Calculated properties

orthorhombic YScNiCu (Amm2); r²SCAN; formation energy from the elements: -0.30 eV per atom
orthorhombic CaMg2Zn (Cmcm); r²SCAN; formation energy from the elements: -0.11 eV per atom
BaSr2F8 (Cm); r²SCAN; formation energy from the elements: -3.39 eV per atom
rhombohedral Y4RhCu2Zn (R-3m); r²SCAN; formation energy from the elements: -0.44 eV per atom
monoclinic BaGd2Si2S8 (Cc); r²SCAN; formation energy from the elements: -1.70 eV per atom
triclinic V4O5F7 (P1); r²SCAN+U; formation energy from the elements: -2.77 eV per atom
trigonal Ac2ONF (P3m1); r²SCAN; formation energy from the elements: -2.98 eV per atom
trigonal Nb3Mn8Fe (P3m1); r²SCAN; formation energy from the elements: 0.03 eV per atom